GaN, vacancy–boron defect pair (V_Ga–B_Ga), charge -1, spin 1, about C1 symmetry, nucleus: Ga with 4 N at 1.93 to 2.00 Å, 2.0 Å from the atom with the most spin; PBEsol on HSE06 geometries (remark: the isotropic part lacks core polarization); gallium-69 contact hyperfine constant: -40.4 MHz; axial hyperfine coupling constant b of ⁶⁹Ga (with A∥ = a + 2b): 1.45 MHz